First-principles data

compound; method; remark; 0 K thermochemical threshold energy [eV]
gas-phase dissociative ionization e⁻ + SnMe2(OH)2 → SnMe(OH)2 + CH3⁺ + 2 e⁻; CCSD(T)//ωB97X-D3(BJ); not checked against measurements; 12.76
gas-phase ion-pair formation e⁻ + Nb(NtBu)H2 → Nb(NtBu)H⁺ + H⁻ + e⁻; r2SCAN-D4//ωB97X-D3(BJ); not checked against measurements; 8.86
gas-phase ion-pair formation e⁻ + SiH(NEt2)2 → Si(NEt2)2⁺ + H⁻ + e⁻; r2SCAN-D4//ωB97X-D3(BJ); not checked against measurements; 8.24
the gas-phase dissociative ionization e⁻ + InH2(NH3) → InH(NH3) + H⁺ + 2 e⁻; r2SCAN-D4//ωB97X-D3(BJ); not checked against measurements; 15.37